Si(100)-(2×1)-H phase with all dimers doubly occupied as H–Si–Si–H, band of the C-H stretch of CH bonded to two C and Hf (5 modes per cell) at the reacting site after the step Si-H* + HfCp(NMe2)3 → Si-Hf(C5H5)(NMe2)2* + HNMe2, supercell cross-section 1.2 nm²
functional: rev-vdW-DF2
remark: the product may have lower forms
intensity-weighted ⟨ν̃_harm⟩: 3133 cm⁻¹

Q³ α-cristobalite SiO2(101) surface (4.9 SiOH nm⁻²), band of the rock of CH3 bonded to C (2 modes per cell) at the reacting site after the step O-H* + Ru(EtCp)(dmpd) → O-Ru(EtCp)* + Hdmpd (dmpd = 2,4-dimethylpentadienyl), supercell cross-section 1.6 nm²
functional: PBEsol
remark: such values missed their lab check in r2SCAN+rVV10; the product may have lower forms
intensity-weighted ⟨ν̃_harm⟩: 1047 cm⁻¹